Crystal; Space group; Case; Theory; Ionization potential [eV]; experiment
PbAs2O6; P-31m; (11-20) surface, 5.0 Å film; RPBE; 6.68; -
4H-gallium selenide; -; ultrathin sheet, 1L nanosheet; PBE+D4; 5.84; GaSe (phase not stated): ionisation energy = 5.4 eV
MgPbO3; R3c; (11-20) surface, 5.4 Å film; LDA; 7.03; -
(001) aluminum nitride surface; Fm-3m; 10.1 Å slab; GGA-PBEsol; 4.85; AlN (P63mc): ionisation energy = 9.5 eV (air-exposed epitaxial film, unchanged after sputter and anneal, synchrotron ARUPS)
(100) NaBiSSe surface; Pmn21; 6.3 Å slab; GGA-PBE; 4.48; -
ordered W0.5Mo0.5Se2; C2/m; ultrathin sheet, 1L nanosheet; PBE0@PBE; 5.73; -
(010) lanthanum tantalate surface; P2/c; 17.0 Å slab; vdW-DF-C09; 6.71; -
(110) chalcopyrite copper gallium diselenide surface; -; 4.0 Å slab; PW91; 5.52; -